Simulation summary

Q: What does r2SCAN give for ZnMg$_{3}$Se$_{4}$ (R$\bar{3}$m, No. 166)?
A: The formation energy from the elements is -1.22 eV/atom.

Q: What does BLYP give for InHf$_{3}$N$_{4}$ (Pm$\bar{3}$m, No. 221) (remark: doubtful: it includes the strain energy of another functional's geometry)?
A: The formation energy from the elements is -1.17 eV/atom.

Q: What does r2SCAN+D4 give for GaInPSb (Pmm2, No. 25)?
A: The formation energy from the elements is -0.24 eV/atom.

Task: estimate the MACE-MPA-0 (machine-learned potential) result for NbMo$_{2}$TiC$_{2}$ (Pm, No. 6).
Answer: formation energy from the elements -0.41 eV/atom